Ag2MnSeO6 in R3, no. 146 (spins 120° spiral) was studied in BLYP, where its net spin moment equals 0.0 μ_B/atom. Within r2SCAN, Ti2HfVN4 in R3m, no. 160 (+1.5% biaxial strain in the (0001) plane) is found to have a strain along the (0001) plane normal of -1.065 %. V6WFe in Amm2, no. 38 (+0.5% biaxial strain in the (001) plane) was studied in SG4, where its near-Fermi-level density of states (DOS, window half-width ≈ 0.2 eV) equals 1.083 states/eV per atom. yttrium zirconate pyrochlore (+1.2% uniaxial strain along [001]) was studied in HSEsol, where its calculated band gap equals 4.4 eV.